Within r2SCAN+rVV10 shifted to the HSE06 gap, K4Y3InS8 (space group R-3m) is found to have a calculated optical absorption onset relative to E_g of 0.18 eV, a threshold energy for direct absorption of 10 per micrometer of 3.74 eV, a direct optical absorption coefficient α at λ = 589 nm of 0.00 per μm and an ideal PCE at 0.5 μm absorber thickness (direct transitions only) of 12.1 %.
Within HSE06 hybrid DFT, Cl6 Li1 Rb1 Se1 (space group P312, No. 149) is found to have a calculated direct gap E_g^dir of 3.94 eV, a bandgap calculated with spin–orbit coupling (SOC) of 3.74 eV and a calculated direct band gap with SOC of 3.78 eV.
Within r2SCAN+rVV10, Cl6 Cs2 K1 Lu1 (space group Fm-3m, No. 225) is found to have a maximum chlorine nuclear quadrupole resonance (NQR) frequency of 2.88 MHz.
chromic sulfide (space group P-31c, No. 163) was studied in r2SCAN meta-GGA, where its K/G equals 1.35, its longitudinal acoustic velocity equals 6.20 km s⁻¹, its shear sound velocity equals 3.78 km s⁻¹, its Debye velocity equals 4.18 km s⁻¹, its T_D equals 481 K and its lower limit of lattice thermal conductivity equals 1.1 W/(m·K).